Task: estimate the MEAM (force field) result for 2H-SiC (space group P63mc) (initialized in the wurtzite phase).
Answer: energy relative to the Cm structure -156.0 meV/atom